Au3Ag5 (space group Pm) by SevenNet-l3i5 (machine-learned potential) → shear modulus (Hill average) 21.70 GPa, Young's modulus (Hill average) 61.08 GPa